Formula & System & Method & Remark & Shortest nonbonded distance from N of the adsorbed species to H of the substrate surface [Å] & Largest change in Zr–C bond distance upon adsorption [Å] & Largest change in Zr–N bond distance upon adsorption [Å] \\
\hline
ZrCp(NMe2)3 adsorbed on Ge(100)-(2×1), with one H on each dimer atom & coverage 0.78 per nm², intact & r²SCAN+rVV10 & at best metastable, as a reacted form is lower in r2SCAN+rVV10 & 2.33 & -0.018 & 0.011 \\